- SnSiS2Se2, sheet, +3% biaxial strain in its plane: DFT-LDA (remark: doubtful) ionization energy 6.3 eV
- GeBi2STe3, 2D sheet, εyy = +4.5%, other strain components zero, y in-plane and ⊥ shortest lattice vector: LAK (remark: doubtful: the k-points may have missed a band edge, or a crossing of bands) ionization energy 5.4 eV
- SnGeTe2, sheet, +4% biaxial strain in its plane: HSE (remark: doubtful) ionization energy 4.6 eV
- GaSBr, 2D sheet: GGA-PBE ionization energy 6.2 eV
- PbBi2Te4, 2D sheet: GGA-PBEsol ionization energy 5.4 eV
- Sb2Te3, sheet, +1.5% biaxial strain in its plane: PBE+D3(BJ) ionization energy 5.0 eV
- tungsten sulfoselenide (WSeS), 2D sheet: GGA-PBE (remark: doubtful) ionization energy 5.0 eV
- CdBi2Te4, 2D sheet: r²SCAN ionization energy 5.5 eV